Task: estimate the r2SCAN result for Ba2CaZn3O3S3 (R3) (-1.5% biaxial strain parallel to (0001)).
Answer: lowest zone-center optical phonon frequency (negative if imaginary) 59.35 1/cm, average high-frequency dielectric constant 4.610, polarization-averaged long-wavelength refractive index 2.147 and optical anisotropy Δn (ne − no) -0.192